First-principles data

C_i near SiO$_2$ on polar-face 4H-SiC (model 3), d = 1.9 Å into 4H-SiC, interface 1, 4H-SiC (0001) (Si face)/SiO$_2$, q = +2: bonded to 1 C + 2 Si, q = -2: bonded to 4 Si / HISS (remark: one site in one model; the defect moves or rebonds away from this site; its depth differs with its charge; the same calculation in HSE06 missed its lab check) / transition level above valence band of 4H-SiC (+1/0) 1.52 eV / transition level above valence band of 4H-SiC (0/-1) 2.38 eV / transition level above valence band of 4H-SiC (-1/-2) 3.45 eV